Simulation summary

diffusion of the pair of substitutional C and a vacancy on Si sites along the (103)[010] symmetric tilt grain boundary in C11b WSi2; r2SCAN (remark: not checked against measurements); defect segregation energy, E_seg, from the WSi2 bulk to the boundary (negative for attraction) -2.63 eV